Simulation summary

[B3LYP-D4/C-PCM with 12 explicit outer waters] [Cu(C3H3O4)(H2O)4]⁺(aq), square pyramidal, doublet, ligand bound by 1 carboxyl O, protonated at carboxyl O; ligand, in any protonation state: malonate: avg. d(Cu–O_carboxyl) = 1.991 Å, mean bond length ⟨Cu–Ow⟩ = 2.075 Å, total number of HBs donated to the outer solvating waters = 7, number of hydrogen bonds accepted from outer-sphere water molecules = 5
[B3LYP-D4/C-PCM with 12 explicit outer waters] [Cu(C2HO4)(H2O)5]⁺(aq), octahedral, doublet, ligand bound by 1 carboxyl O, protonated at carboxyl O; ligand, in any protonation state: oxalate: avg. d(Cu–O_carboxyl) = 1.993 Å, mean bond length ⟨Cu–Ow⟩ = 2.179 Å, total number of HBs donated to the outer solvating waters = 9, number of hydrogen bonds accepted from outer-sphere water molecules = 6
[B3LYP-D4/C-PCM with 12 explicit outer waters] [Cu(C3H3O4)(H2O)2]⁰(aq), T-shaped, singlet, ligand bound by 1 carboxyl O, protonated at carboxyl O; ligand, in any protonation state: malonate: avg. d(Cu–O_carboxyl) = 1.982 Å, mean bond length ⟨Cu–Ow⟩ = 2.089 Å, total number of HBs donated to the outer solvating waters = 3, number of hydrogen bonds accepted from outer-sphere water molecules = 5